Relaxed structures from a DFT study of these cases:
- N on Si's site with added H near the interface of nitrided SiO2 on Si(001)
- N on Si's site near the interface of nitrided SiO2 on Si(001)

They can include metastable forms and reference structures, such as a clean host or a free molecule. Learned potentials proposed many of the starting structures, and made any amorphous part.

A periodic cell (H6N10O79Si168, charge -1, net moment 1 μB), relaxed in r2SCAN:
263
Lattice="12.1738 0 0 0 12.1738 0 0.1774 0.0424 29.7856" pbc="T T T"
O 0.735 5.76 0.12
O 4.861 9.846 0.161
O 7.214 2.593 0.295
Si 10.699 11.712 0.327
Si 1.617 0.283 0.365
Si 4.023 5.376 0.543
Si 8.764 3.041 0.56
O 1.278 3.399 0.627
Si 10.762 7.88 0.588
Si 6.361 10.359 0.604
Si 5.781 1.913 0.661
Si 8.482 6.998 0.723
Si 3.414 9.278 0.715
Si 0.064 6.334 1.549
Si 9.788 1.249 1.73
Si 1.405 2.204 1.742
Si 10.937 9.871 1.806
Si 4.847 3.66 1.896
Si 8.603 4.963 1.876
Si 3.747 7.286 1.863
Si 7.342 8.641 1.904
Si 6.102 0.034 1.993
Si 2.416 10.931 1.963
Si 11.637 1.837 3.096
Si 10.55 5.436 3.085
Si 1.829 6.75 3.113
Si 8.021 0.612 3.214
Si 3.07 2.968 3.244
Si 6.731 4.321 3.189
Si 5.546 7.913 3.235
Si 9.159 9.282 3.244
Si 0.589 10.3 3.241
Si 4.237 11.64 3.293
Si 9.845 7.321 4.442
Si 0.027 0.023 4.527
Si 7.372 2.474 4.527
Si 11.043 3.644 4.519
Si 2.416 4.879 4.481
Si 6.134 6.099 4.593
Si 1.239 8.5 4.578
Si 4.887 9.755 4.56
Si 3.691 1.244 4.683
Si 8.569 11.024 4.657
Si 5.565 1.861 5.941
Si 9.197 3.074 5.892
Si 0.648 4.273 5.911
Si 4.255 5.485 5.876
Si 8.011 6.713 5.861
Si 11.59 7.912 5.914
Si 3.073 9.131 5.917
Si 6.711 10.374 5.932
Si 1.827 0.619 5.95
Si 10.419 11.61 5.957
Si 7.356 8.524 7.243
Si 6.129 0.021 7.295
Si 9.79 1.26 7.29
Si 1.244 2.464 7.294
Si 4.899 3.686 7.272
Si 8.586 4.904 7.263
Si 12.204 6.097 7.278
Si 3.672 7.3 7.268
Si 11.006 9.747 7.278
Si 2.461 10.953 7.277
Si 7.965 0.612 8.639
Si 3.076 3.068 8.646
Si 6.734 4.307 8.619
Si 1.855 6.704 8.647
Si 5.516 7.914 8.605
Si 9.165 9.135 8.619
Si 0.657 10.333 8.645
Si 4.292 11.581 8.627
Si 11.6 1.865 8.664
Si 10.391 5.516 8.652
Si 3.666 1.224 9.982
Si 7.336 2.453 9.959
Si 11.008 3.706 10.01
Si 2.487 4.899 10.027
Si 6.12 6.122 10.005
Si 9.777 7.343 10.025
Si 1.247 8.519 10.027
Si 4.887 9.74 9.973
Si 8.554 10.937 9.99
Si 12.222 12.173 9.976
Si 5.497 1.841 11.306
Si 9.157 3.09 11.312
Si 6.714 10.316 11.339
Si 10.403 11.529 11.313
Si 1.856 0.605 11.362
Si 0.654 4.305 11.385
Si 4.31 5.543 11.401
Si 7.938 6.729 11.375
Si 11.598 7.941 11.412
Si 3.076 9.133 11.373
Si 9.806 1.222 12.565
Si 6.064 12.157 12.633
Si 1.296 2.454 12.702
Si 4.929 3.664 12.685
Si 8.518 4.881 12.713
Si 2.405 10.936 12.747
Si 0.076 6.135 12.769
Si 3.661 7.363 12.804
Si 7.304 8.522 12.779
Si 10.997 9.78 12.792
Si 7.955 0.648 13.829
Si 11.605 1.782 13.966
Si 3.131 3.1 14.03
Si 10.357 5.452 14.039
Si 4.266 11.497 14.039
Si 6.717 4.245 14.111
Si 9.141 9.162 14.113
Si 1.908 6.637 14.177
Si 5.501 7.91 14.213
Si 0.616 10.388 14.239
H 0.908 4.753 14.98
Si 3.829 1.239 15.296
Si 7.504 2.385 15.327
Si 11.123 3.623 15.323
Si 8.548 11.14 15.293
Si 9.676 7.232 15.392
Si 5.881 5.919 15.548
Si 1.155 8.469 15.534
Si 12.257 0.151 15.561
Si 4.917 9.805 15.585
N 0.556 4.163 15.743
Si 5.822 1.293 16.568
Si 10.158 0.044 16.673
Si 9.492 2.484 16.659
Si 7.761 6.871 16.717
Si 6.618 11.209 16.659
Si 2.043 0.988 16.766
Si 3.114 8.755 16.834
Si 1.777 4.084 16.937
Si 3.792 5.559 16.877
Si 11.344 8.015 16.854
O 7.179 8.432 16.997
H 10.777 9.391 16.96
O 3.481 7.173 17.08
O 1.902 2.501 17.417
H 5.602 1.841 17.935
O 2.421 12.102 17.971
O 9.061 3.248 18.098
O 1.109 4.868 18.203
N 9.985 11.367 18.218
O 0.436 10.495 18.35
N 7.211 10.795 18.32
O 4.193 5.155 18.437
Si 7.051 9.093 18.488
N 2.996 9.416 18.473
Si 1.983 10.772 18.791
Si 8.405 6.673 19.007
O 5.589 8.744 19.049
Si 8.49 11.674 19.06
Si 11.21 7.456 19.223
Si 11.218 10.588 19.173
O 8.21 1.108 19.258
O 8.178 8.286 19.354
Si 8.411 2.709 19.485
Si 4.102 8.756 19.649
Si 0.945 5.27 19.737
O 7.152 5.897 19.663
N 9.957 6.198 19.66
O 0.432 6.821 19.802
O 6.944 3.316 19.881
Si 3.844 5.622 19.948
N 10.981 9.028 20.017
O 3.793 7.234 20.102
O 11.917 4.377 20.365
O 1.972 11.047 20.389
O 11.356 11.707 20.368
O 2.384 5.099 20.458
Si 6.591 4.729 20.608
O 8.77 11.168 20.584
Si 10.378 4.813 20.706
N 9.424 3.297 20.785
O 5.007 4.922 20.837
O 4.089 9.705 20.974
Si 10.101 11.68 21.394
Si 2.918 10.616 21.624
Si 10.749 9.023 21.748
O 7.4 4.934 22.005
O 9.848 0.897 22.084
O 9.439 8.195 22.211
Si 9.328 2.4 22.296
O 10.459 5.355 22.262
O 3.441 11.987 22.302
O 10.491 10.499 22.402
O 12.046 8.479 22.562
O 2.173 9.725 22.74
O 7.863 2.229 23.023
O 5.837 0.529 23.063
O 10.388 3.012 23.34
Si 7.086 5.629 23.425
Si 4.301 0.342 23.547
Si 10.985 4.496 23.535
O 5.487 5.558 23.505
O 0.422 4.46 23.602
O 7.498 7.188 23.57
Si 0.951 9.12 23.586
Si 8.794 8.162 23.705
Si 6.99 1.23 23.969
O 2.918 5.231 23.985
O 3.853 1.792 24.152
O 8.415 9.638 24.295
O 0.369 10.291 24.53
O 7.903 0.057 24.556
O 7.79 4.756 24.594
Si 4.381 5.439 24.641
H 9.75 7.554 24.624
O 1.425 7.93 24.574
Si 1.585 4.646 24.696
O 4.169 11.41 24.727
O 10.381 5.029 24.935
Si 8.738 10.991 25.139
O 10.289 11.465 25.074
O 6.191 1.962 25.223
Si 4.636 2.468 25.433
O 1.876 3.297 25.534
O 4.668 4.09 25.497
O 4.487 6.799 25.512
Si 8.991 4.624 25.672
Si 11.664 10.918 25.715
O 1.135 5.666 25.844
Si 0.908 7.235 25.941
O 5.368 9.394 25.88
Si 4.367 10.661 26.128
O 11.509 7.419 26.225
O 9.069 3.121 26.265
Si 5.262 7.867 26.456
O 0.361 12.041 26.48
O 2.984 10.014 26.696
O 8.369 10.757 26.696
O 6.738 7.339 26.773
N 3.773 2.047 26.889
O 8.729 5.633 26.888
O 11.257 9.867 26.866
Si 2.285 2.931 27.061
O 1.702 7.796 27.218
O 9.213 8.186 27.225
O 4.859 11.751 27.24
Si 10.811 8.394 27.302
O 10.799 1.464 27.477
Si 8.143 7.004 27.479
Si 9.4 2.246 27.594
O 1.153 2.012 27.716
Si 2.871 8.754 27.722
Si 12.249 0.829 27.755
H 7.268 1.334 27.806
O 4.304 7.977 27.763
N 8.233 1.033 27.859
Si 4.21 0.848 28.039
O 2.328 4.24 28.039
Si 8.445 11.532 28.116
O 9.548 3.295 28.838
O 11.335 8.102 28.788
O 9.868 11.308 28.886
O 2.948 0.412 28.962
O 5.348 1.481 28.999
O 7.297 10.833 29.017
O 7.913 6.822 29.054
H 5.103 5.614 29.162
O 2.557 9.204 29.227
N 0.216 0.095 29.337
Si 2.081 4.693 29.597

A periodic cell (H6N10O79Si168), relaxed in r2SCAN:
263
Lattice="12.1738 0 0 0 12.1738 0 0.1774 0.0424 29.7856" pbc="T T T"
O 0.735 5.752 0.142
O 4.865 9.859 0.169
O 7.223 2.576 0.317
Si 10.705 11.714 0.326
Si 1.631 0.272 0.376
Si 8.769 3.04 0.571
O 1.282 3.393 0.647
Si 4.026 5.37 0.567
Si 10.773 7.875 0.6
Si 6.366 10.376 0.601
Si 5.79 1.901 0.684
Si 8.493 6.983 0.719
Si 3.418 9.276 0.711
Si 0.063 6.325 1.568
Si 9.791 1.243 1.739
Si 1.409 2.192 1.754
Si 10.928 9.868 1.813
Si 4.845 3.648 1.913
Si 8.596 4.956 1.894
Si 3.743 7.286 1.872
Si 7.338 8.633 1.885
Si 6.1 0.024 2.02
Si 2.412 10.915 1.975
Si 11.636 1.823 3.11
Si 10.541 5.427 3.101
Si 1.827 6.743 3.127
Si 8.022 0.602 3.229
Si 6.723 4.307 3.21
Si 5.545 7.909 3.236
Si 9.145 9.269 3.244
Si 3.068 2.952 3.261
Si 0.577 10.29 3.251
Si 4.23 11.623 3.31
Si 12.181 0.006 4.546
Si 7.354 2.453 4.549
Si 11.027 3.628 4.529
Si 2.404 4.865 4.491
Si 9.826 7.311 4.452
Si 6.117 6.092 4.601
Si 1.222 8.489 4.589
Si 4.878 9.739 4.578
Si 3.674 1.222 4.7
Si 8.553 11.005 4.668
Si 9.179 3.059 5.905
Si 0.63 4.258 5.919
Si 4.239 5.468 5.886
Si 7.989 6.703 5.874
Si 11.57 7.899 5.922
Si 3.055 9.116 5.929
Si 1.808 0.597 5.967
Si 5.544 1.83 5.968
Si 6.698 10.359 5.954
Si 10.394 11.59 5.977
Si 9.746 1.24 7.308
Si 1.214 2.443 7.3
Si 4.874 3.665 7.282
Si 8.557 4.889 7.27
Si 12.175 6.079 7.282
Si 3.645 7.281 7.277
Si 7.339 8.509 7.266
Si 10.983 9.724 7.298
Si 2.433 10.929 7.302
Si 6.095 12.16 7.335
Si 6.706 4.285 8.629
Si 5.484 7.897 8.613
Si 9.149 9.117 8.649
Si 7.922 0.604 8.678
Si 11.567 1.837 8.663
Si 3.046 3.041 8.651
Si 10.358 5.502 8.655
Si 1.823 6.683 8.651
Si 0.629 10.304 8.673
Si 4.25 11.536 8.676
Si 3.621 1.202 10.004
Si 7.28 2.45 10.003
Si 10.946 3.673 9.992
Si 2.443 4.872 10.021
Si 6.103 6.11 10
Si 4.835 9.676 10.029
Si 8.532 10.925 10.012
Si 12.173 12.147 9.987
Si 9.748 7.313 10.053
Si 1.208 8.475 10.057
Si 9.12 3.068 11.335
Si 6.68 10.304 11.338
Si 1.812 0.55 11.366
Si 5.422 1.842 11.358
Si 0.598 4.252 11.351
Si 4.281 5.521 11.372
Si 7.901 6.708 11.392
Si 10.371 11.528 11.354
Si 11.566 7.912 11.456
Si 3.009 9.047 11.454
Si 9.791 1.228 12.619
Si 6.043 12.147 12.629
Si 1.168 2.388 12.671
Si 4.861 3.712 12.731
Si 8.492 4.865 12.727
Si 12.113 6.014 12.771
Si 7.276 8.523 12.768
Si 10.964 9.765 12.82
Si 2.366 10.895 12.769
Si 3.653 7.237 12.888
Si 7.911 0.643 13.845
Si 2.957 3.145 13.986
Si 4.235 11.522 14.013
Si 11.537 1.85 14.072
Si 6.696 4.231 14.121
Si 10.301 5.328 14.135
Si 9.097 9.158 14.123
Si 1.775 6.453 14.188
Si 5.501 7.935 14.235
Si 0.602 10.331 14.271
H 0.995 4.248 14.858
N 1.985 4.575 14.965
Si 3.758 1.262 15.27
Si 8.508 11.136 15.309
Si 7.383 2.35 15.352
Si 9.704 7.234 15.363
Si 6.066 5.994 15.532
Si 12.211 0.147 15.589
Si 11.071 3.606 15.556
Si 1.162 8.373 15.616
Si 4.897 9.853 15.588
Si 5.713 1.292 16.584
Si 9.35 2.461 16.624
Si 10.102 0.051 16.684
Si 1.994 1.058 16.725
Si 6.585 11.229 16.692
Si 2.253 4.284 16.764
Si 7.858 6.934 16.753
Si 11.315 8.055 16.841
Si 3.149 8.787 16.856
H 10.808 9.457 16.862
Si 4.199 5.686 16.985
O 7.208 8.471 17.016
O 2.003 2.695 17.138
O 3.61 7.222 17.084
O 1.23 5.1 17.752
H 5.481 1.866 17.939
O 2.365 0.065 17.998
O 8.941 3.255 18.06
N 9.957 11.365 18.226
O 0.44 10.541 18.344
N 7.178 10.817 18.349
O 4.605 5.338 18.519
Si 7.043 9.112 18.514
N 3.003 9.494 18.468
Si 1.979 10.86 18.793
Si 8.422 6.702 19.044
O 5.571 8.736 19.043
Si 8.472 11.688 19.085
Si 11.214 7.497 19.181
Si 11.217 10.613 19.171
O 8.182 1.117 19.279
Si 0.997 5.309 19.36
O 8.164 8.311 19.392
Si 8.378 2.725 19.482
N 9.994 6.234 19.623
O 0.487 6.838 19.593
O 7.198 5.892 19.697
Si 4.093 8.812 19.666
O 11.962 4.37 19.924
O 6.926 3.324 19.957
Si 3.931 5.697 19.953
N 11.005 9.043 20.012
O 2.432 5.059 20.087
O 3.746 7.296 20.143
O 1.986 11.114 20.392
O 11.354 11.729 20.361
Si 10.489 4.782 20.547
O 8.77 11.17 20.6
N 9.471 3.31 20.723
Si 6.608 4.756 20.669
O 5.02 4.997 20.934
O 4.103 9.775 20.972
Si 10.105 11.691 21.398
Si 2.925 10.675 21.635
Si 10.776 9.033 21.751
O 7.45 4.965 22.042
O 9.852 0.917 22.067
O 10.73 5.298 22.087
O 9.474 8.197 22.225
Si 9.347 2.429 22.257
O 3.453 12.037 22.321
O 10.515 10.511 22.398
O 12.083 8.496 22.549
O 2.185 9.765 22.736
O 7.883 2.267 22.988
O 5.862 0.558 23.066
O 10.414 3.033 23.292
Si 11.086 4.487 23.447
O 5.533 5.567 23.549
Si 7.129 5.65 23.468
Si 4.332 0.365 23.567
O 0.512 4.376 23.583
O 7.542 7.209 23.607
Si 0.975 9.137 23.59
Si 8.826 8.199 23.724
Si 7.024 1.267 23.956
O 2.965 5.235 24.015
O 3.887 1.807 24.188
O 8.429 9.679 24.284
O 7.957 0.104 24.533
O 0.385 10.294 24.542
O 7.835 4.766 24.621
H 9.795 7.624 24.65
O 1.452 7.94 24.566
Si 1.631 4.63 24.707
Si 4.424 5.447 24.681
O 4.212 11.411 24.726
O 10.43 5.094 24.796
Si 8.758 11.026 25.139
O 10.316 11.473 25.093
O 6.236 1.989 25.224
Si 4.679 2.48 25.465
O 4.706 4.102 25.542
O 4.523 6.811 25.542
O 1.925 3.299 25.567
Si 9.096 4.669 25.631
Si 11.695 10.934 25.732
O 1.11 5.662 25.811
Si 0.934 7.237 25.933
O 5.417 9.399 25.889
Si 4.402 10.656 26.128
O 11.544 7.457 26.24
O 9.206 3.18 26.254
Si 5.317 7.876 26.474
O 0.392 12.069 26.48
O 3.019 9.996 26.683
O 8.363 10.795 26.69
O 8.87 5.702 26.835
O 6.796 7.338 26.771
N 3.816 2.052 26.921
O 11.308 9.899 26.905
Si 2.326 2.933 27.092
O 1.768 7.757 27.202
O 4.878 11.746 27.247
O 9.25 8.242 27.265
Si 10.853 8.425 27.328
O 10.839 1.489 27.513
Si 8.212 7.021 27.469
Si 9.449 2.286 27.592
Si 2.914 8.741 27.716
Si 12.283 0.837 27.77
N 8.265 1.079 27.828
H 7.303 1.391 27.775
O 1.198 2.01 27.751
O 4.363 7.993 27.785
Si 4.232 0.834 28.058
O 2.346 4.25 28.062
Si 8.45 11.575 28.109
O 11.376 8.106 28.81
O 9.551 3.322 28.853
O 9.869 11.333 28.884
O 2.969 0.393 28.98
O 5.369 1.454 29.026
O 7.968 6.776 29.035
O 7.298 10.892 29.024
H 5.108 5.608 29.188
O 2.574 9.196 29.216
N 0.232 0.086 29.347
Si 2.086 4.69 29.62

A periodic cell (H6N10O79Si168), relaxed in r2SCAN:
263
Lattice="12.1738 0 0 0 12.1738 0 0.1774 0.0424 29.7856" pbc="T T T"
O 0.721 5.757 0.133
O 4.847 9.858 0.17
O 7.201 2.588 0.306
Si 10.687 11.712 0.329
Si 1.607 0.282 0.375
Si 8.75 3.042 0.563
O 1.263 3.399 0.639
Si 4.008 5.38 0.555
Si 10.751 7.881 0.609
Si 6.349 10.372 0.603
Si 5.769 1.909 0.67
Si 8.472 6.991 0.728
Si 3.4 9.283 0.716
Si 0.051 6.33 1.561
Si 9.771 1.248 1.736
Si 1.387 2.204 1.753
Si 10.918 9.874 1.822
Si 4.829 3.66 1.9
Si 8.586 4.96 1.887
Si 3.73 7.293 1.871
Si 7.325 8.643 1.897
Si 6.083 0.035 2.008
Si 2.396 10.93 1.976
Si 11.614 1.84 3.108
Si 10.528 5.435 3.096
Si 1.812 6.757 3.124
Si 8.001 0.615 3.225
Si 6.709 4.324 3.196
Si 5.53 7.923 3.238
Si 3.052 2.974 3.253
Si 9.134 9.282 3.251
Si 0.564 10.309 3.261
Si 4.216 11.643 3.305
Si 9.814 7.318 4.449
Si 7.346 2.479 4.536
Si 11.013 3.644 4.534
Si 2.394 4.886 4.491
Si 12.163 0.031 4.551
Si 6.108 6.105 4.595
Si 1.218 8.505 4.592
Si 4.868 9.76 4.574
Si 3.666 1.25 4.691
Si 8.54 11.022 4.666
Si 9.161 3.083 5.909
Si 0.621 4.28 5.918
Si 4.232 5.494 5.885
Si 7.977 6.714 5.874
Si 11.558 7.914 5.915
Si 3.055 9.135 5.932
Si 1.799 0.63 5.958
Si 5.539 1.87 5.951
Si 6.689 10.374 5.952
Si 10.37 11.624 5.983
Si 6.108 0.032 7.303
Si 9.723 1.277 7.327
Si 1.211 2.472 7.302
Si 4.871 3.697 7.283
Si 8.54 4.908 7.283
Si 12.172 6.103 7.283
Si 3.654 7.304 7.288
Si 7.322 8.517 7.266
Si 10.961 9.744 7.276
Si 2.436 10.965 7.282
Si 3.046 3.077 8.649
Si 5.492 7.903 8.649
Si 9.127 9.143 8.636
Si 0.618 10.329 8.623
Si 4.276 11.592 8.625
Si 7.89 0.653 8.705
Si 11.559 1.873 8.664
Si 6.687 4.315 8.656
Si 10.351 5.532 8.652
Si 1.825 6.71 8.65
Si 12.165 12.156 9.947
Si 3.65 1.234 9.977
Si 10.947 3.715 10
Si 2.458 4.907 10.03
Si 9.746 7.351 10.042
Si 1.223 8.534 10.018
Si 4.875 9.761 9.976
Si 8.51 10.951 10.001
Si 7.22 2.493 10.064
Si 6.098 6.11 10.076
Si 1.836 0.536 11.275
Si 9.111 3.106 11.334
Si 10.364 11.53 11.315
Si 0.61 4.295 11.353
Si 7.941 6.722 11.433
Si 11.58 7.968 11.406
Si 3.052 9.175 11.352
Si 6.679 10.352 11.362
Si 5.337 1.915 11.457
Si 4.248 5.546 11.46
Si 1.14 2.33 12.54
Si 9.715 1.21 12.559
Si 12.201 6.127 12.732
Si 2.381 10.948 12.745
Si 6.002 12.186 12.677
Si 8.531 4.862 12.791
Si 3.685 7.441 12.78
Si 7.297 8.552 12.784
Si 10.974 9.796 12.806
Si 4.638 3.733 12.931
Si 7.902 0.664 13.863
Si 11.555 1.675 13.906
Si 6.662 4.242 14.143
Si 10.452 5.402 14.123
Si 1.801 6.909 14.076
Si 9.128 9.166 14.126
Si 4.216 11.514 14.068
Si 2.562 2.982 14.235
Si 5.509 7.96 14.226
Si 0.601 10.435 14.239
H 2.344 5.804 14.909
Si 11.564 3.565 15.216
Si 8.546 11.154 15.306
Si 3.788 1.238 15.36
Si 7.58 2.438 15.359
N 1.24 3.707 15.354
Si 9.7 7.226 15.396
Si 5.966 5.984 15.541
Si 0.12 0.163 15.597
Si 1.122 8.585 15.603
Si 4.905 9.834 15.616
Si 5.852 1.353 16.576
Si 9.702 2.512 16.627
Si 10.188 0.038 16.672
Si 7.803 6.911 16.75
Si 6.615 11.246 16.677
Si 2.099 0.975 16.906
Si 1.995 4.002 16.879
Si 3.963 5.575 16.872
Si 11.305 8.08 16.856
Si 3.125 8.745 16.861
H 10.718 9.446 16.933
O 3.445 7.139 17.024
O 7.221 8.477 16.999
O 2.075 2.495 17.586
H 5.588 1.877 17.945
O 1.044 4.901 17.869
O 9.22 3.249 18.063
O 2.433 12.07 18.092
N 9.998 11.367 18.215
N 7.207 10.83 18.331
O 4.422 5.212 18.402
O 0.443 10.467 18.356
Si 7.063 9.126 18.495
N 2.998 9.368 18.505
Si 1.977 10.712 18.855
Si 8.405 6.715 19.048
O 5.596 8.741 19.029
Si 8.505 11.702 19.055
O 8.24 1.141 19.202
Si 11.205 7.477 19.195
Si 11.223 10.584 19.182
Si 8.487 2.736 19.428
O 8.195 8.335 19.367
Si 0.943 5.251 19.458
N 9.969 6.222 19.645
O 0.467 6.802 19.616
O 7.144 5.979 19.727
Si 4.127 8.728 19.675
O 7.022 3.384 19.775
Si 3.904 5.596 19.889
N 10.995 9.024 20.025
O 11.93 4.359 20.113
O 2.397 5.027 20.14
O 3.828 7.197 20.115
O 11.37 11.706 20.367
O 1.942 10.934 20.456
Si 6.615 4.733 20.595
Si 10.438 4.799 20.63
O 8.777 11.203 20.579
N 9.466 3.301 20.756
O 5.014 4.864 20.821
O 4.116 9.673 20.997
Si 10.114 11.689 21.396
Si 2.938 10.562 21.674
Si 10.767 9.022 21.761
O 7.406 4.893 22.006
O 9.879 0.913 22.073
O 10.607 5.33 22.173
O 9.472 8.178 22.231
Si 9.331 2.409 22.275
O 3.447 11.957 22.31
O 10.489 10.5 22.398
O 12.084 8.495 22.55
O 2.239 9.668 22.813
O 7.86 2.217 22.981
O 5.839 0.514 23.055
O 10.37 3.031 23.328
Si 7.089 5.612 23.421
Si 11.024 4.491 23.5
O 5.489 5.546 23.498
O 7.51 7.171 23.546
Si 4.307 0.324 23.554
O 0.455 4.404 23.602
Si 0.969 9.101 23.617
Si 8.795 8.155 23.715
Si 6.996 1.223 23.949
O 2.922 5.231 24.004
O 3.858 1.773 24.158
O 8.408 9.633 24.291
O 7.927 0.06 24.53
O 0.382 10.285 24.537
O 7.796 4.748 24.592
Si 4.393 5.428 24.648
O 1.394 7.896 24.603
Si 1.597 4.624 24.712
H 9.737 7.556 24.653
O 4.18 11.395 24.735
O 10.387 5.069 24.866
Si 8.739 10.988 25.135
O 10.295 11.444 25.076
O 6.203 1.952 25.208
Si 4.646 2.453 25.435
O 1.902 3.28 25.547
O 4.681 4.075 25.496
O 4.506 6.785 25.52
Si 9.023 4.643 25.646
Si 11.672 10.911 25.722
O 1.103 5.63 25.853
O 5.373 9.38 25.891
Si 0.888 7.2 25.973
Si 4.364 10.64 26.135
O 9.123 3.148 26.256
O 11.495 7.394 26.273
Si 5.271 7.855 26.469
O 0.359 12.042 26.485
O 2.978 9.981 26.686
O 8.356 10.77 26.692
O 6.749 7.332 26.784
N 3.788 2.035 26.899
O 8.773 5.662 26.856
O 11.275 9.859 26.875
Si 2.301 2.919 27.076
O 1.709 7.753 27.236
O 9.21 8.21 27.264
Si 10.811 8.398 27.331
O 4.844 11.727 27.255
O 10.807 1.476 27.493
Si 8.159 7.005 27.483
Si 9.411 2.264 27.59
O 1.166 2.001 27.731
Si 2.87 8.731 27.725
Si 12.252 0.828 27.763
N 8.238 1.053 27.842
H 7.274 1.359 27.794
O 4.308 7.963 27.774
Si 4.208 0.831 28.05
O 2.332 4.231 28.054
Si 8.436 11.55 28.11
O 9.534 3.307 28.844
O 11.339 8.12 28.818
O 9.858 11.317 28.884
O 2.945 0.408 28.98
O 5.348 1.461 29.01
O 7.285 10.864 29.021
O 7.927 6.784 29.053
H 5.091 5.621 29.177
O 2.552 9.202 29.225
N 0.208 0.092 29.347
Si 2.07 4.69 29.607
